DFT results

[MS-B86bl] Sr2Mg2SiGe (P4mm), substitutional Pb impurity at the Mg site (PbMg), 1 in 8 (remark: doubtful: it includes the strain energy of another functional's geometry): substitution energy = 1.06 eV
[r2SCAN+D3(BJ)] AgNCO (P2_1/m), substitutional Sn impurity at the N site (SnN), 1 in 8: substitution energy = 2.69 eV
[r2SCAN meta-GGA] IrSn2 (Fm-3m), W substituting for Sn, 1 in 16 (remark: doubtful): substitution energy = 0.47 eV
[TM] Ti3AgS6 (P-31c), substitutional Se impurity at the S site (SeS), 1 in 24 (remark: doubtful: it includes the strain energy of another functional's geometry): substitution energy = 0.41 eV
[PET-OMAD-S (machine-learned potential)] MgHf2Zr (P4mm), substitutional Zn impurity at the Mg site (ZnMg), 1 in 9: substitution energy = -0.26 eV
[optB88-vdW] C (R-3m), Si at a substitutional site (SiC) (site 1 of 2), 1 in 64 (remark: doubtful: it includes the strain energy of another functional's geometry): substitution energy = 3.74 eV
[PET-OMat-S (machine-learned potential)] Sc3As2Te (P6_3/mmc), substitutional Se impurity at the Te site (SeTe), 1 in 8: substitution energy = -0.67 eV
[AM05] Hf3Ge3N8 (C2), substitutional Al impurity at the Ge site (AlGe) (site 1 of 2), 1 in 6 (remark: doubtful: it includes the strain energy of another functional's geometry): substitution energy = -1.03 eV
[DFT (PBEsol)] Ba4Mg2RhCu (P-6m2), substitutional Ag impurity at the Cu site (AgCu), 1 in 4: substitution energy = -0.52 eV
[r2SCAN meta-GGA] Ba2IrO4 (I4/mmm), substitutional Ca impurity at the Ba site (CaBa), 1 in 10: substitution energy = 0.23 eV
[r2SCAN+D3(BJ)] Sb2AsSe2 (C2/m), substitutional Sn impurity at the Sb site (SnSb) (3-fold site), 1 in 12: substitution energy = 0.31 eV
[HSE06 hybrid DFT] In2Al3PAs4 (R3m), substitutional Mg impurity at the In site (MgIn) (site 2 of 2), 1 in 8 (remark: doubtful: it includes the strain energy of another functional's geometry): substitution energy = 0.13 eV
[DFT (PBEsol)] Y2Ni2O7 (Fd-3m), substitutional S impurity at the O site (SO) (next to 2 Ni), 1 in 28: substitution energy = 3.34 eV
[r2SCAN+rVV10] chalcopyrite ZnGeP2, substitutional Co impurity at the Zn site (CoZn), 1 in 8: substitution energy = 0.74 eV
[r2SCAN meta-GGA] tetragonal SrCuO2, substitutional W impurity at the Cu site (WCu), 1 in 8: substitution energy = -2.38 eV
[HSE06 hybrid DFT] ScMnFe4 (F-43m), substitutional Al impurity at the Fe site (AlFe), 1 in 16: substitution energy = -0.90 eV
[PET-OMat-S (machine-learned potential)] zinc-blende GaN (F-43m), Cu substituting for Ga, 1 in 16: substitution energy = 3.96 eV
[r2SCAN meta-GGA] BaYBSe4 (P2_1/m), substitutional Cl impurity at the Se site (ClSe) (site 1 of 3), 1 in 16: substitution energy = -0.34 eV
[r2SCAN+rVV10] HfSe3 (P21/m), Ru substituting for Hf, 1 in 8: substitution energy = 4.79 eV
[optPBE-vdW] Y5Co2Pt (Fmmm), substitutional Ni impurity at the Co site (NiCo), 1 in 8 (remark: doubtful: it includes the strain energy of another functional's geometry): substitution energy = -0.31 eV
[r2SCAN+SOC] Y2Cu3GaGe4 (C222), Li substituting for Cu (4-fold site), 1 in 9 (remark: doubtful: it includes the strain energy of another functional's geometry): substitution energy = -0.66 eV
[r2SCAN meta-GGA] HfNb4MoN6 (R3), substitutional C impurity at the N site (CN) (site 1 of 2), 1 in 24: substitution energy = 1.26 eV
[MS1] SnSiGe2 (P3m1), substitutional Bi impurity at the Sn site (BiSn) (site 1 of 4), 1 in 12 (remark: doubtful: it includes the strain energy of another functional's geometry): substitution energy = 1.02 eV
[rVV10] K3AuSn4 (Pmmn), substitutional Sb impurity at the Sn site (SbSn) (site 2 of 2), 1 in 16 (remark: doubtful: it includes the strain energy of another functional's geometry): substitution energy = 0.06 eV
[HSE06 hybrid DFT] ZrPd2Au (I4/mmm), substitutional Ag impurity at the Pd site (AgPd), 1 in 16: substitution energy = 1.40 eV
[HSE06 hybrid DFT] rock salt MgSe, substitutional Si impurity at the Se site (SiSe), 1 in 27 (remark: doubtful: it includes the strain energy of another functional's geometry): substitution energy = 5.11 eV
[DFT (PBEsol)] La2Rh3CuAl4 (P-4m2), substitutional Ag impurity at the Rh site (AgRh) (4-fold site), 1 in 12: substitution energy = 1.17 eV
[r2SCAN meta-GGA] Mg6ZnGa (Amm2), Cd substituting for Ga, 1 in 8 (remark: doubtful): substitution energy = -0.07 eV
[SOGGA] InAl2C (P6_3/mmc), substitutional Pb impurity at the In site (PbIn), 1 in 8 (remark: doubtful: it includes the strain energy of another functional's geometry): substitution energy = 0.33 eV
[N12] ZnSnAsSb (I212121), Al substituting for Sn, 1 in 8: substitution energy = 0.11 eV
[BLYP] delta-Pd2Al3, substitutional Nb impurity at the Pd site (NbPd), 1 in 18 (remark: doubtful: it includes the strain energy of another functional's geometry): substitution energy = 2.99 eV
[rMS-RPBEl] Nb4AlC2P (P-6m2), Si substituting for Al, 1 in 4 (remark: doubtful: it includes the strain energy of another functional's geometry): substitution energy = 0.14 eV